Task: estimate the r2SCAN result for 7.9 F atoms/nm² at the interface between CsCl-type IrAl(110) and CsCl-type IrAl(110) (listed from the bottom up, close-packed rows parallel) (remark: this method missed its lab check; an idealized interface; the parted faces rebuild; a lower structure may exist).
Answer: smallest work of separation among the possible fracture planes 2.50 J m⁻²

Q: What does r2SCAN give for a symmetrical [-111] tilt boundary on the (972) plane (Σ = 67) in f.c.c. aluminum (remark: not checked against measurements)?
A: The W_sep is 1.61 J m⁻².

Task: estimate the RPBE result for the (11-22)[1-100] symmetric tilt grain boundary in hcp Hf (remark: not checked against measurements; the boundary is a wide layer).
Answer: W_sep 3.29 J m⁻²

Task: estimate the HSE06 result for the (130) twin boundary in monoclinic HfO2 (remark: not checked against measurements; a lower structure may exist).
Answer: W_sep 2.58 J m⁻²

Q: What does PBEsol give for the Σ9 (221)[1-10] symmetric tilt grain boundary in fcc Cu (remark: not checked against measurements)?
A: The W_sep is 2.78 J m⁻².

Q: What does PBEsol give for the Σ67 (972)[-111] symmetric tilt grain boundary in bcc Mo (remark: not checked against measurements)?
A: The W_sep is 4.63 J m⁻².

Q: What does RPBE give for the (305) symmetric tilt grain boundary with tilt axis [010] in C11b WSi2 (remark: not checked against measurements; a lower structure may exist)?
A: The W_sep is 3.03 J m⁻².

Task: estimate the RPBE result for the Σ25(710)[001] symmetric tilt GB in fcc Rh (remark: not checked against measurements).
Answer: W_sep 3.09 J m⁻²

Q: What does RPBE give for the Σ89 (13 3 0)[001] symmetric tilt grain boundary in bcc W (remark: not checked against measurements)?
A: The W_sep is 4.95 J m⁻².

Task: estimate the RPBE result for the Σ5 (430)/(100)[001] asymmetric tilt grain boundary in CsCl-type NiAl (remark: not checked against measurements).
Answer: W_sep 2.60 J m⁻²

Q: What does PBEsol give for the Σ19 (116)[1-10] STGB in fcc Ir (remark: not checked against measurements; the cut leaves faces that lie above the crystal's plain ones; may depend on the cell's size)?
A: The W_sep is 5.48 J m⁻².

Q: What does r2SCAN give for the Si-terminated fluorite NiSi2(111) / 8 F atoms per nm² / Si-terminated fluorite NiSi2(111) junction (listed from the bottom up, close-packed rows parallel, the two leads twinned) (remark: this method missed its lab check; an idealized interface; a lower structure may exist)?
A: The smallest work of separation among the possible fracture planes is 0.39 J m⁻².